Computed values

With GGA-PBE, we obtain for NaO [P$\bar{6}$2m] (-0.8% (11$\bar{2}$0) biaxial strain) a static relative permittivity of 6.0.
With MACE-MPA-0 (machine-learned potential), we obtain for Ca$_{2}$ZrTiO$_{6}$ [Fm$\bar{3}$m] an average volume per atom of 13.0 Å3/atom.